[r2SCAN ΔSCF on r2SCAN+rVV10 geometries] bare monoclinic ZrO2(-111), surface Zr atom (bonded to 6 O, and to S of the adsorbate; 1.3 Å below the adsorbate-free surface's top heavy atom) beside reacted BuSH (split into C4H9S (on Zr) and H (on O)), coverage 0.75 per nm² (remark: its lab check passed, but had no case like this; its calibration, in a metal, may not carry over; other products may be lower; less sure for a transition metal in a compound): Zr 3d5/2 core ionization energy (relative to the vacuum level of the surface with no adsorbate, calibrated using one experimental peak) = 186.49 eV